Within r²SCAN, the (010) surface of Mg$_{2}$Bi in Amm2, orthorhombic (7.1 Å thin film) is found to have a workfunction of 3.89 eV.
Within GGA-PBEsol, a (111)-cut slab of Cr (thickness ≈ 11 Å, Fe substituted for the outermost Cr) (remark: doubtful) is found to have a workfunction of 4.35 eV.
Within GGA-PBEsol, the (11$\bar{2}$0) surface of TiCrC$_{2}$ in R$\bar{3}$m, rhombohedral (5.9 Å thin film) (remark: doubtful) is found to have a workfunction of 4.35 eV.
A 2D sheet of NbMoS$_{2}$Se$_{2}$ in Pm, monoclinic (1L) was studied in LDA, where its workfunction equals 5.90 eV.
Within GGA-PBEsol, the (11-20) surface of TiRh in P-6m2 (5.7 Å film) is found to have a workfunction of 4.02 eV.
The (110) surface of VWSi$_{4}$ in C2/m, monoclinic (5.9 Å thin film) was studied in GGA-PBE, where its workfunction equals 4.88 eV.
A (001)-cut slab of Fe$_{3}$Ni$_{2}$ (film thickness ca. 13 Å, Miller indices {100} in the underlying tetragonal lattice, Co substitution at the outermost Ni positions) was studied in GGA-PBEsol, where its workfunction equals 4.31 eV.
Within GGA-PBEsol, the (100) surface of PtIrGeSi in Pmn2$_{1}$, orthorhombic (7.2 Å thin film) is found to have a workfunction of 4.89 eV.
The (100) surface of LiFeAs in P4/nmm (7.6 Å film) was studied in GGA-PBE, where its workfunction equals 4.13 eV.
Within GGA-PBEsol, the (100) surface of SrYCoO$_{4}$ in I4mm, tetragonal (9.2 Å thin film) is found to have a workfunction of 3.40 eV.
A 2D sheet of TaTe$_{2}$ in P6$_{3}$/mmc, hexagonal (1L) was studied in PBE+D3(BJ), where its workfunction equals 4.87 eV.
A sheet of NbWTe3S was studied in r²SCAN, where its workfunction equals 5.13 eV.
Within LDA, a 2D sheet of WMoTe$_{4}$ in Pmn2$_{1}$, orthorhombic (1L) (remark: doubtful: the result may have an error that comes from the set-up or the analysis) is found to have a workfunction of 4.71 eV.
Within GGA-PBE, a Si-for-Sb substitution (3-fold site) in a sheet of Bi$_{2}$Sb$_{2}$SeTe$_{2}$S$_{3}$ (12.5% Si doping) is found to have a workfunction of 4.73 eV.
Within r²SCAN, a (110)-cut slab of ScAu$_{2}$In (thickness ≈ 7 Å, Pd substituted for the outermost Au) is found to have a workfunction of 4.00 eV.
Within LDA, the (111) surface of L12 PtNi3 in Pm-3m (10.6 Å film) is found to have a workfunction of 5.58 eV.
The (001) surface of PdAs$_{2}$ in C2/c, monoclinic (13.3 Å thin film) was studied in HSE, where its workfunction equals 4.65 eV.
Within MS2, a sheet of HfSnS2Se2 in P2/m (1 layer) is found to have a workfunction of 6.10 eV.
Within LDA, the (110) surface of NbRu$_{2}$Al in P4/mmm, tetragonal (6.5 Å thin film) is found to have a workfunction of 4.91 eV.
The (100) surface of MgInAl$_{2}$Si$_{2}$ in Pmn2$_{1}$, orthorhombic (6.0 Å thin film) was studied in LDA, where its workfunction equals 4.28 eV.
The (11-20) face of AsBrCu2 in P3m1 (film thickness 8.9 Å) was studied in GGA-PBEsol, where its workfunction equals 4.98 eV.
Within GGA-PBEsol, the (100) surface of ThCr2Si2-type CeNi$_{2}$As$_{2}$ (8.0 Å thin film) is found to have a workfunction of 4.16 eV.
Within LDA, the (001) surface of Ta2C in Fd-3m (8.8 Å film) is found to have a workfunction of 4.30 eV.
Within GGA-PBE, the (11$\bar{2}$0) surface of Tl$_{2}$CO in P3m1, trigonal (5.8 Å thin film) (remark: doubtful) is found to have a workfunction of 4.94 eV.